Formula & Theory & dTS(F-C), breaking bond [Å] & Magnitude of the imaginary frequency at the transition state in the rigid-slab approximation [cm^-1] & q_ads(TS), net Bader charge [e] & ΔZPE‡ (forward) [eV] \\
\hline
decomposition of surface-bound CF2 to surface-bound CF and fluorine adatom on Ir(111) & rev-vdW-DF2 & 1.81 & 304 & -0.56 & -0.04 \\